Computed values

Formula  Space group  Case  Functional  Result
orthorhombic Zr2TiGeO8  C222, orthorhombic  vanadium replacing Ti, 1 out of 4  HSE  calculated energy gap between occupied and unoccupied states 3.434 eV; total magnetic moment per cell 1 μ_B; highest spin moment of any atom 0.823 μ_B
tetragonal Fr2SnI4(100) slab  I4/mmm, tetragonal  film 12.3 angstroms in thickness  HSE  ionisation energy 5.0 eV
tetragonal ordered Hf0.2Ti0.8C  I4/mmm, tetragonal  neutral missing C atom (next to 4 Hf and 2 Ti), 50-atom supercell  HSE  electronic DOS in a window of about ±0.4 eV centered on the Fermi energy 0.108 states/eV per atom
tetragonal ordered In0.2Al0.8Sb(100) slab  I-4, tetragonal  film 4.9 angstroms in thickness  GGA-PBEsol  CBM depth below vacuum 4.4 eV